DFT results

Formula, System, Theory, Remark, Quadrupole coupling C_Q of ¹⁷O [MHz]
amorphous InGaZnO₄ cooled from the melt at 3 K/ps, "O atom (bonded to 1 In, 1 Ga and 2 Zn at 1.86 to 2.17 Å) (the higher in coupling of 2 such), pristine, quenched model 1", HSE06 on r²SCAN geometries, such values missed their lab check; a learned potential made the glass, 2.95